With HISS, we obtain for Sc on Si's site next to Sc on Si's site in 4H-SiC (P63mc) (on the quasi-cubic site of Si and the quasi-cubic site of Si, net spin 1 μB at charge -1 and 0 μB at charge -2) (remark: the pair isn't bound at some charges; such barriers missed their lab check, and real ones can be far lower) a classical electron trapping barrier from configuration-coordinate potential energy curves, defect charge -1 before capture of 2.33 eV, a Marcus electron-capture barrier, q = -1 of 2.41 eV and a Marcus hole-capture barrier, q = -2 of 0.37 eV.
With r²SCAN, we obtain for substitutional Ge on the Ga site paired with substitutional Li on the Ga site in GaN (gallium(III) nitride) (μ_tot(q = +1) = 2 μB, μ_tot(q = 0) = 1 μB) (remark: the carrier changes its orbital on the way; one charge would lose its carrier to a band; from an extrapolated curve; such barriers missed their lab check, and real ones can be far lower) a classical activation energy for hole capture at charge 0, from the CC diagram of 0.10 eV and a Marcus hole-capture barrier, q = 0 of 0.10 eV.
With HSE, we obtain for substitutional C on the O site paired with a H interstitial in ordered Hf0.5Zr0.5O2 (No. 7) (1Hf+2Zr-coordinated O site (mean 2.11 Å), net spin polarization 0 μB in the +3 charge state and 1 μB in the +2 charge state, +2 state taken in its metastable configuration) (remark: it has rearranged away from the named sites; one charge is never the lowest (negative U); the carrier changes its orbital on the way; from an extrapolated curve; such barriers missed their lab check, and real ones can be far lower) a classical electron trapping barrier from configuration-coordinate potential energy curves, defect charge +3 before capture of 0.01 eV.
With DD-r²SCAN, we obtain for substitutional Si on the Zn site paired with a H interstitial in ZnO (zinc(II) oxide) (μ_tot(q = +2) = 1 μB, μ_tot(q = +1) = 0 μB) (remark: one charge is never the lowest (negative U); the pair isn't bound at some charges; such barriers missed their lab check, and real ones can be far lower) a classical electron trapping barrier from configuration-coordinate potential energy curves, defect charge +2 before capture of 0.07 eV, a Marcus electron-capture barrier, q = +2 of 0.02 eV and a Marcus hole-capture barrier, q = +1 of 0.00 eV.